Simulation summary

| compound | system | method | remark | core-level Sn 3d5/2 binding energy (from the vacuum level of the adsorbate-free surface, calibrated to one measured line) [eV] |
|---|---|---|---|---|
| a-InGaZnO₄ (6.9 OH/nm²) | Sn atom (in Br2HOSn; bonded to O and 2 Br, and to 3 O of the surface) of the adsorbed product of the step O-SnBr3* + H2O → O-SnBr2(OH)* + HBr (earlier: SnBr4 binds at O-H and loses Br as HBr), adsorbate coverage of 0.86 per nm² | r²SCAN ΔSCF on r²SCAN+rVV10 geometries | its lab check passed, but had no case like this; one small patch, and a learned potential made the glass; the surface is metastable, as it has a lower form; its calibration, in a metal, may not carry over; the product may have lower forms | 491.84 |
| (100)-oriented Si₀.₅Ge₀.₅ with a bare surface (tilted dimers, p(2×2) superstructure) | Sn atom (in C6H18N3Sn; bonded to 3 N, and to Ge of the surface) of reacted Sn(NMe2)4 (split into C6H18N3Sn (on Ge and Si) and C2H6N (on Si)), adsorbate coverage of 0.82 per nm² | HSE06 ΔSCF on r²SCAN+rVV10 geometries | its lab check passed, but had no case like this; one random arrangement of the alloy; its calibration, in a metal, may not carry over; other products may be lower | 491.40 |